Computed values

rigid-ion Morse (force field) run on Mg2ZnO3 (space group C2/m, no. 12) finished: total energy with respect to the C2/m configuration with 50% unlike-atom pairs = -0.726 meV per atom
PBE+D3(BJ) run on Pt3S2Se4 (space group Cm, no. 8) finished: total energy with respect to the C2/m configuration with 50% unlike-atom pairs = -0.798 meV per atom